First-principles data

At the VASP (HSE06 single points, Freysoldt) level, fourfold vacancy beside Sc and Y in polar HfO2 at Δμ(O) = −2 eV shows a thermal depth of the first trapped electron of 1.97 eV and a first-electron relaxation energy of 1.19 eV.